crystal; symmetry; method; total magnetic moment per atom [μB/atom]; experiment
InAlVF6; P312; r2SCAN+U; 0.33; -
Ac5Pu2S12; C2/m; r2SCAN+rVV10; 0.05; -
Fe3Se4; C2/m; r2SCAN meta-GGA; 0.00; saturation moment per atom = 0.0986 μB (ordered NiAs type)
TaCrCo; Amm2; r2SCAN meta-GGA; 0.58; -
RbAuInCl6; C2; r2SCAN+rVV10; 0.00; -
MgMnHfSe4; Imma; r2SCAN meta-GGA; 0.00; -
Y4ScMg3; P4/mmm; r2SCAN meta-GGA; 0.00; -
K2ScNpS4; P2/m; r2SCAN+rVV10; 0.50; -
Sc5MgSn3; P6_3/mcm; r2SCAN meta-GGA; 0.30; -
Cr3NiB6; Amm2; r2SCAN meta-GGA; 0.00; -
Bi3PtO7; C2221; r2SCAN meta-GGA; 0.00; -
MnAu6Sn; C2/m; r2SCAN meta-GGA; 0.56; -
EuPb2P2; R-3m; r2SCAN+rVV10; 1.40; -
Rb2AgCrCl6; P-3m1; r2SCAN+U+rVV10; 0.00; -
CuNiMnO4; Imma; r2SCAN+U; 0.00; -
TiNi2Ru; P4/mmm; r2SCAN meta-GGA; 0.31; -